Computed values

HSE06 predicts that a Ge interstitial defect (Ge_{i}) in rhombohedral LaAlO3 (R-3c, #167) (lowest-energy state along the hop path) (remark: rough, as the host's stress is far from linear; a rival form or path lies close; not checked against measurements) has a lowest principal value of the elastic dipole (positive if it expands the crystal) (charge +4, Fermi level at the valence band top) of 18.2 eV, a middle principal value of the elastic dipole (positive if it expands the crystal) (charge +4, Fermi level at the valence band top) of 21.0 eV and a highest principal value of the elastic dipole (positive if it expands the crystal) (charge +4, Fermi level at the valence band top) of 43.1 eV.

HSE06 gives a Ge atom (bonded to 2 Si at 2.38 to 2.43 Å and 1 Ge at 2.45 Å; 0.0 Å from the defect's centre; 1.4 Å into the Si0.25Ge0.75 from the interface) at a Ge dangling bond (backed by two Si and one Ge) (charge 0; spin moment 1 μB; 1.4 Å into the Si0.25Ge0.75 from the interface) in a stack of SiO2 on relaxed Si0.25Ge0.75(001) (remark: one small model of the interface; the alloy is an ordered stand-in) an intrinsic-atomic-orbital (IAO) charge of Ge (ground state) of -0.05 e.

ωB97M-V/SMD//B3LYP-D4 with no outer waters predicts that the aqueous conversion of [Sn(C2H4NO2)(OH)(H2O)] (distorted seesaw, singlet, ligand bound by 1 amine N and 1 carboxyl O) to [Sn(C2H4NO2)(OH)] (trigonal pyramidal, singlet, ligand bound by 1 amine N and 1 carboxyl O) (balanced by liquid water; ligand, in any protonation state: glycinate) (remark: not checked against measurements) has a standard Gibbs energy change at 25 °C of -6.6 kJ/mol.

HSE06 on r2SCAN geometries gives an H atom (of a hydroxyl; nearest O at 1.017 and 1.51 Å; its O has Ga at 1.85 Å (which has 4 O), Zn at 2.10 Å (4 O), Zn at 2.23 Å (3 O)) at interstitial H (charge -1; as a hydroxyl; nearest metals Ga at 2.2 Å, Zn at 2.4 Å, Zn at 2.5 Å, Ga at 2.5 Å and Zn at 2.6 Å) in amorphous oxide with a metal composition of In:Ga:Zn = 1:2:1 (remark: such values missed their lab check, which had only other elements; a learned potential made the glass; metals trap two of the electrons, and in HSE06 such forms are almost never as stable as charge +1; includes a lasting rearrangement of the glass) a quadrupole coupling C_Q of ²H of 0.151 MHz and a field-gradient asymmetry η of 0.12.

r2SCAN ΔSCF on r2SCAN+rVV10 geometries predicts that a C atom (in C12H21O5Ti; bonded to O and 3 C; one of 2 alike) of the adsorbed product of the step O-Ti(C5Me5)(OMe)2* + O3 → O-Ti(OMe)2(C5Me5O3)* (earlier: Ti(C5Me5)(OMe)3 binds at O-H and loses OMe as MeOH) on α-cristobalite SiO2 (101) with silanol number αOH = 4.9 nm⁻² (single silanols) (adsorption density 0.61 nm⁻²) (remark: its lab check passed, but had no case like this; the product may have lower forms) has a core-level C 1s binding energy (from the vacuum level of the adsorbate-free surface, calibrated to one measured line) of 291.90 eV.

HSE06 gives B on Si's site with added H near the interface of pseudomorphic Si0.75Ge0.25 on Si(001) (distance from interface 1 into the Si: 0.7 Å) (remark: one site in one model) a net spin moment (charge state 0) of 0.00 μB.

r2SCAN on rescaled PBEsol geometries gives a suspended (111)-oriented film, 0.68 nm in thickness, of Pt (Fm-3m, #225) (slab of 3 atomic layers, ordered H adlayer (7.5 atoms/nm²) on the top surface) a density of states at the Fermi level (per atom of the conductor) of 1.48 states/(eV atom).

LAK with a full core hole on r2SCAN geometries predicts that an O atom (of a hydroxyl; neighbours Ga at 1.87 Å (which has 5 O), Ga at 1.98 Å (5 O); H at 0.980 Å; 0.98 Å from the defect) at interstitial H (charge +1; as a hydroxyl; nearest metals Ga at 2.4 Å, Zn at 2.5 Å, Ga at 2.6 Å, Ga at 3.0 Å and Ga at 3.1 Å) in Ga-Zn-O in the amorphous phase (Ga:Zn at. ratio 2:1) (1 eV smearing, energy calibration from the experimental ZnO peak position) (remark: not checked against measurements; a learned potential made the glass) has a peak cross-section of the O K-edge absorption (1st of 3 peaks) of 0.98 Mb, a peak cross-section of the O K-edge absorption (2nd of 3 peaks) of 1.52 Mb and a peak cross-section of the O K-edge absorption (3rd of 3 peaks) of 0.47 Mb.